AlVO3 (space group R3c) (start: HSE06) was studied in spin-polarised G₀W₀@HSE06 (with r2SCAN+U's spin-orbit coupling added), where its band gap by G0W0 from HSE06 with spin-orbit coupling equals 3.61 eV, its splitting of the conduction edge between the spins by G0W0 from HSE06 with spin-orbit coupling equals 0.98 eV and its margin from the conduction edge up to the lowest empty d level by G0W0 from HSE06 with spin-orbit coupling equals 0.00 eV.
Ti5P3(10-12) surface (space group P63/mcm, hexagonal) was studied in r2SCAN, where its work function equals 3.88 eV.
Within r2SCAN+rVV10, Rb2K2OBr2 (space group I4/mmm, tetragonal) is found to have a bulk modulus of 19 GPa.
Sr2GaPS5 (space group Pnma, orthorhombic) (non-spin-polarized) was studied in r2SCAN+rVV10, where its shear modulus equals 21.7 GPa and its Young's modulus equals 54.5 GPa.
Within r2SCAN, the (212) surface of Fe13Ge2 (space group P-1) is found to have a surface energy of 2.15 J/m2.
Mn3FeS6 (space group R-3, rhombohedral) was studied in HSE06, where its calculated band gap equals 0.00 eV.
Within r2SCAN, CrIr3(221) surface (space group Pm-3m, cubic) is found to have a surface energy of 2.93 J/m2.
Within r2SCAN, CdSnSb2(103) surface (space group I-42d, tetragonal) is found to have a surface energy of 0.51 J/m2.
IrSn2 (space group Fm-3m, cubic) was studied in the relaxation of a second structure type (r2SCAN), where its calculated change of the functional's gap to the rutile form equals 0.00 eV and its change of volume to the rutile form equals 15.2 %.
Within PBEsol, at 300 K with vibrations, Y3FeAl3Si2 (space group P-62m, hexagonal) is found to have a volume at 300 K with vibrations by PBEsol of 18.67 Å³ per atom.
The (111) surface of SbB3O6 (space group C2) was studied in r2SCAN+rVV10, where its surface energy equals 0.79 J/m2.
Within the RPA on formation and cohesion (on r2SCAN's orbitals), α-Al4SiC4 is found to have a formation energy by the RPA of -0.26 eV per atom and a cohesive energy by the RPA of 5.34 eV per atom.
Hf2GaSi (space group P21/m, monoclinic) was studied in r2SCAN, where its energy of formation equals -0.76 eV/atom.
ScAsO3(001) surface (space group Pnma, orthorhombic) was studied in r2SCAN, where its ionization energy equals 5.67 eV.
Ba2AgO3 (space group Immm, orthorhombic) was studied in r2SCAN, where its shear modulus equals 40 GPa and its Young's modulus equals 103 GPa.
Ti5S8 (space group C2/m, monoclinic) was studied in r2SCAN (remark: the magnetic order is undecided), where its largest atomic moment equals 0.20 μB, its magnetisation equals 0.00 T, its size of the spin polarisation at Fermi level equals 0.00 % and its lead of parallel spins over the best other order equals -2 meV per magnetic atom.